Calculated properties

crystal; case; method; remark; Zn 1s binding energy shift in the initial-state approximation, relative to the Zn mean in the pristine film [eV]; Zn 1s binding energy shift without final-state effects, relative to the same atom in the absence of the defect [eV]
a-In–Ga–Zn–O with cation ratio In:Ga:Zn = 1:1:4; "Zn atom (bonded to 4 O; to 5 O without the defect; 2.12 Å from the defect) at an O vacancy (charge 0; the missing O was bonded to 4 Zn; nearest metals Zn at 1.7 Å, Zn at 1.8 Å, Zn at 2.0 Å, Zn at 2.1 Å and Zn at 2.8 Å)"; r2SCAN; "not checked against measurements; a learned potential made the glass; with the core hole its sign may differ"; 0.62; 0.60
amorphous In-Ga-Zn oxide (In:Ga:Zn = 2:1:2); "Zn atom (bonded to 4 O; 3.97 Å from the defect) at interstitial H (charge -1; as H on metal; nearest metals Zn at 1.6 Å, Zn at 1.7 Å, Ga at 2.8 Å, Zn at 3.3 Å and Ga at 3.3 Å)"; r2SCAN; "not checked against measurements; a learned potential made the glass; usually not the lowest form at this charge; without the cell's charged background, about 0.2 eV higher per unit of positive charge; with the core hole its sign may differ"; 0.60; 0.13
a-In–Ga–Zn–O with cation ratio In:Ga:Zn = 1:3:6; "Zn atom (bonded to 3 O; to 4 O without the defect; 1.76 Å from the defect) at an O vacancy (charge 0; the missing O was bonded to 1 In, 2 Ga and 1 Zn; nearest metals Ga at 1.7 Å, Ga at 1.7 Å, Zn at 1.8 Å, In at 2.7 Å and Ga at 3.2 Å)"; r2SCAN; "not checked against measurements; a learned potential made the glass; with the core hole its sign may differ"; 0.97; 0.84
amorphous ternary oxide containing indium and zinc in a mole ratio of 1 to 3; "Zn atom (bonded to 4 O; 2.64 Å from the defect) at an O vacancy (charge +2; the missing O was bonded to 2 In and 2 Zn; nearest metals Zn at 1.8 Å, Zn at 2.4 Å, In at 2.6 Å, Zn at 2.6 Å and In at 2.7 Å)"; r2SCAN; "not checked against measurements; a learned potential made the glass; without the cell's charged background, about 0.2 eV higher per unit of positive charge; with the core hole its sign may differ"; 0.37; 0.32
a-In–Ga–Zn–O with cation ratio In:Ga:Zn = 2:3:1; "Zn atom (bonded to 5 O; 3.48 Å from the defect) at interstitial H (charge +1; as a hydroxyl; nearest metals Ga at 2.4 Å, Ga at 2.5 Å, Ga at 2.8 Å, Ga at 2.8 Å and In at 3.2 Å)"; r2SCAN; "not checked against measurements; a learned potential made the glass; without the cell's charged background, about 0.2 eV higher per unit of positive charge; with the core hole its sign may differ"; 0.02; 0.12
amorphous ternary oxide containing gallium and zinc in a mole ratio of 1 to 1; "Zn atom (bonded to 3 O and 1 H; to 4 O without the defect; 1.66 Å from the defect) at an O vacancy holding one H (charge -1; as H on metal; the missing O was bonded to 2 Ga and 2 Zn; nearest metals Ga at 1.3 Å, Zn at 1.8 Å, Zn at 2.1 Å, Zn at 3.2 Å and Zn at 3.4 Å)"; r2SCAN; "not checked against measurements; a learned potential made the glass; metals trap two of the electrons, and in HSE06 such forms are almost never as stable as charge +1; without the cell's charged background, about 0.2 eV higher per unit of positive charge; with the core hole its sign may differ"; 0.25; -0.04
InGaZnO4 in the amorphous phase; "Zn atom (bonded to 4 O; 3.91 Å from the defect) at an O vacancy holding one H (charge -1; as H on metal; the missing O was bonded to 3 In and 1 Ga; nearest metals In at 1.6 Å, In at 1.8 Å, In at 2.2 Å, Zn at 3.5 Å and Ga at 3.6 Å)"; r2SCAN; "not checked against measurements; a learned potential made the glass; metals trap two of the electrons, and in HSE06 such forms are almost never as stable as charge +1; without the cell's charged background, about 0.2 eV higher per unit of positive charge; with the core hole its sign may differ"; -0.09; -0.10
a-In–Ga–Zn–O with cation ratio In:Ga:Zn = 1:2:1; "Zn atom (neighbours O at 1.94, 2.01 and 2.04 Å; H at 1.67 Å; nearest metal Ga at 2.85 Å; 1.67 Å from the defect) at interstitial H (charge -1; as H on metal; nearest metals Zn at 1.7 Å, Ga at 1.9 Å, Ga at 2.5 Å, Ga at 2.8 Å and Zn at 3.1 Å)"; r2SCAN; "not checked against measurements; a learned potential made the glass; usually not the lowest form at this charge; includes a lasting rearrangement of the glass; without the cell's charged background, about 0.2 eV higher per unit of positive charge; with the core hole its sign may differ"; 0.55; 0.10
a-In–Ga–Zn–O with cation ratio In:Ga:Zn = 4:1:1; "Zn atom (bonded to 5 O; 3.15 Å from the defect) at interstitial H (charge -1; as a hydroxyl; nearest metals Ga at 2.5 Å, Zn at 2.7 Å, In at 2.7 Å, Zn at 3.1 Å and In at 3.2 Å)"; r2SCAN; "not checked against measurements; a learned potential made the glass; it may ionize in a larger cell; metals trap two of the electrons, and in HSE06 such forms are almost never as stable as charge +1; without the cell's charged background, about 0.2 eV higher per unit of positive charge; with the core hole its sign may differ"; 0.27; -0.02
a-In–Ga–Zn–O with cation ratio In:Ga:Zn = 2:1:1; "Zn atom (bonded to 4 O; 2.48 Å from the defect) at interstitial H (charge -1; as a hydroxyl; nearest metals Zn at 2.4 Å, Zn at 2.5 Å, In at 2.6 Å, In at 2.8 Å and In at 3.0 Å)"; r2SCAN; "not checked against measurements; a learned potential made the glass; metals trap two of the electrons, and in HSE06 such forms are almost never as stable as charge +1; without the cell's charged background, about 0.2 eV higher per unit of positive charge; with the core hole its sign may differ"; -0.25; 0.01
a-In–Ga–Zn–O with cation ratio In:Ga:Zn = 1:3:2; "Zn atom (bonded to 4 O; 3.82 Å from the defect) at an O vacancy (charge +2; the missing O was bonded to 1 In, 1 Ga and 1 Zn; nearest metals Zn at 2.4 Å, In at 2.9 Å, Ga at 3.2 Å, Ga at 3.3 Å and Ga at 3.4 Å)"; r2SCAN; "not checked against measurements; a learned potential made the glass; without the cell's charged background, about 0.2 eV higher per unit of positive charge; with the core hole its sign may differ"; -0.41; 0.06
amorphous ternary oxide containing gallium and zinc in a mole ratio of 2 to 1; "Zn atom (bonded to 4 O; 2.27 Å from the defect) at an O vacancy (charge +2; the missing O was bonded to 2 Ga and 2 Zn; nearest metals Ga at 1.8 Å, Zn at 2.3 Å, Zn at 2.6 Å, Ga at 2.6 Å and Zn at 3.0 Å)"; r2SCAN; "not checked against measurements; a learned potential made the glass; includes a lasting rearrangement of the glass; without the cell's charged background, about 0.2 eV higher per unit of positive charge; with the core hole its sign may differ"; 0.63; 0.25